Computed values

1. Al2Ti(111) surface in Fm-3m, 10.7 Å thick film: PBE (remark: doubtful: the cells may differ in a second way, such as a distortion that only some of them made, so their differences needn't come from the stated change) N(E) within ~0.2 eV of EF 1.101 states/eV per atom